First-principles data

Formula  Symmetry  System  Theory  Remark  Principal value of A(⁴⁷Ti) with the smallest magnitude [MHz]  Principal value of A(⁴⁷Ti) with the second-largest magnitude [MHz]  Largest-magnitude principal value of the ⁴⁷Ti hyperfine tensor [MHz]  Core-polarization (CP) term of the ⁴⁷Ti contact hyperfine interaction [MHz]
anatase TiO2  No. 141  substitutional Co on the Ti site (Co_Ti), charge -1, spin 2, about Cs symmetry, nucleus: Ti with 6 O at 1.87 to 2.00 Å, 3.78 Å from the atom with the most spin  HSE06  hardly checked against measurements for such a metal  -0.58  -0.73  -1.33  0.24